First-principles data

[PBEsol] tetragonal BaCu2O2 [I4_1/amd, tetragonal], Cs on the Ba site (Cs_{Ba}), 1 in 6 (remark: doubtful): net spin moment of the cell = 0.062 μB, largest spin moment on one atom = 0.008 μB